First-principles data

When Mn₃Fe₆SiGe₂ (Immm) is calculated with PET-OMat-S (machine-learned potential), the enthalpy of formation is -0.2 eV/atom.
When Ba6Sr2Mg (Cm) is calculated with DFT (r2SCAN), the enthalpy of formation is 0.0 eV/atom.
We ran SevenNet-l3i5 (machine-learned potential) on potassium indium fluoride (KInF₃) (R3̄) and found that its enthalpy of formation is -2.6 eV/atom.
When AgInHfS3 (Cmcm) is calculated with PET-OMat-S (machine-learned potential), the enthalpy of formation is -0.9 eV/atom.
When the Ca-Au-In-Ga compound CaAuInGa (Cmc2₁) is calculated with DFT (r2SCAN), the enthalpy of formation is -0.6 eV/atom.
When strontium metaantimonate (C2/m) is calculated with DFT-PBEsol, the enthalpy of formation is -1.9 eV/atom.
When the Y-Au-Ag-In compound YAuAgIn (F4̄3m) is calculated with DFT (r2SCAN), the enthalpy of formation is -0.6 eV/atom.
We ran DFT-PBEsol on rock-salt radium oxide and found that its enthalpy of formation is -2.4 eV/atom.